{"formula": "Mg₂ZnF₆ (100)", "sg": "No. 136", "xc": "r2SCAN", "surface energy σ [J m⁻²]": 0.80}
{"formula": "CuReO₄ (001)", "sg": "No. 63", "xc": "r2SCAN+U+rVV10", "surface energy σ [J m⁻²]": 0.42}
{"formula": "NaTh2Ga2Ge2N2", "sg": "P-3m1", "case": "(0001) surface", "xc": "r2SCAN+rVV10", "surface energy σ [J m⁻²]": 0.33}
{"formula": "BaCuGa (112)", "sg": "No. 109", "xc": "r2SCAN", "surface energy σ [J m⁻²]": 0.56}
{"formula": "CuHg₂AlTe₄ (110)", "sg": "No. 31", "xc": "r2SCAN+rVV10", "surface energy σ [J m⁻²]": 0.27}
{"formula": "AgCuSc₂O₄ (101̄7)", "sg": "No. 166", "xc": "r2SCAN+rVV10", "surface energy σ [J m⁻²]": 1.22}
{"formula": "Mg₂Zr₃N₅ (101)", "sg": "No. 71", "xc": "PBEsol", "surface energy σ [J m⁻²]": 1.71}
{"formula": "Ca₄MgSn₃ (411)", "sg": "No. 140", "xc": "r2SCAN", "surface energy σ [J m⁻²]": 0.75}
{"formula": "Hf₄SiN₃ (101̄2)", "sg": "No. 194", "xc": "r2SCAN", "surface energy σ [J m⁻²]": 2.07}
{"formula": "Hf₂TaW₃ (202̄5)", "sg": "No. 166", "xc": "r2SCAN", "surface energy σ [J m⁻²]": 3.21}
{"formula": "ZrTaN3", "sg": "Pnma", "case": "(100) surface", "xc": "r2SCAN", "surface energy σ [J m⁻²]": 1.22}
{"formula": "Zr2Ni6Rh", "sg": "C2/m", "case": "(26-1) surface", "xc": "r2SCAN", "surface energy σ [J m⁻²]": 2.24}
{"formula": "RbGa4O(OH)3F8", "sg": "P1", "case": "(01-1) surface", "xc": "r2SCAN", "surface energy σ [J m⁻²]": 0.48}
{"formula": "LiPtZn₂ (110)", "sg": "No. 225", "xc": "r2SCAN+rVV10", "surface energy σ [J m⁻²]": 1.41}
{"formula": "La2Os", "sg": "Pnma", "case": "(110) surface", "xc": "r2SCAN", "surface energy σ [J m⁻²]": 0.89}
{"formula": "La2Th2O7", "sg": "Fd-3m", "case": "(111) surface", "xc": "r2SCAN+rVV10", "remark": "may be polar", "surface energy σ [J m⁻²]": 1.17}
{"formula": "β-AgI", "sg": "P63mc", "case": "(11-20) surface", "xc": "r2SCAN", "remark": "perhaps lowered by a distortion", "surface energy σ [J m⁻²]": 0.19}
{"formula": "Ge₂Si (001)", "sg": "No. 111", "xc": "r2SCAN", "remark": "may be polar", "surface energy σ [J m⁻²]": 1.17}
{"formula": "W₂ReGa (001)", "sg": "No. 129", "xc": "r2SCAN", "surface energy σ [J m⁻²]": 1.63}
{"formula": "Sc2HfTaOs4", "sg": "R-3m", "case": "(01-12) surface", "xc": "r2SCAN", "surface energy σ [J m⁻²]": 3.03}
{"formula": "Ba₂CeO₄ (011)", "sg": "No. 55", "xc": "r2SCAN", "surface energy σ [J m⁻²]": 0.82}
{"formula": "Ga₂SbSe₂ (0001)", "sg": "No. 166", "xc": "r2SCAN+D4", "surface energy σ [J m⁻²]": 0.12}
{"formula": "Ti₄Ni₃Pd₉ (202̄1)", "sg": "No. 187", "case": "treated as non-magnetic", "xc": "r2SCAN", "surface energy σ [J m⁻²]": 2.02}
{"formula": "NdYB₂N₄ (100)", "sg": "No. 1", "xc": "r2SCAN", "surface energy σ [J m⁻²]": 1.52}
{"formula": "Ac₂MgHfTe₆ (111̄)", "sg": "No. 14", "xc": "r2SCAN+rVV10", "surface energy σ [J m⁻²]": 0.63}
{"formula": "Ga₁₆BiAs₁₅ (112̄0)", "sg": "No. 156", "xc": "r2SCAN", "surface energy σ [J m⁻²]": 0.58}
{"formula": "NbTe₂I₂ (021)", "sg": "No. 12", "xc": "r2SCAN+rVV10", "surface energy σ [J m⁻²]": 0.20}
{"formula": "LaBO₃ (010)", "sg": "No. 15", "xc": "r2SCAN", "surface energy σ [J m⁻²]": 0.71}
{"formula": "LaTi7N8", "sg": "Fm-3m", "case": "(100) surface", "xc": "r2SCAN", "surface energy σ [J m⁻²]": 0.77}
{"formula": "Sc₇Ta₈N₁₆ (202̄1)", "sg": "No. 164", "xc": "r2SCAN", "surface energy σ [J m⁻²]": 2.34}
{"formula": "Cs₄TeO₅ (100)", "sg": "No. 79", "xc": "r2SCAN", "remark": "perhaps lowered by a distortion", "surface energy σ [J m⁻²]": 0.32}
{"formula": "LiBe₂BO₄ (120)", "sg": "No. 31", "xc": "r2SCAN", "surface energy σ [J m⁻²]": 1.22}